Simulation summary

According to HSE06 hybrid DFT, LaAuS2(010) [C2/m] (4.6 Å thick layer) has an electron affinity of 2.94 eV. At the HSE06 hybrid DFT level, La3Au3As2PH3 [R3] shows a computed band gap of 0.72 eV.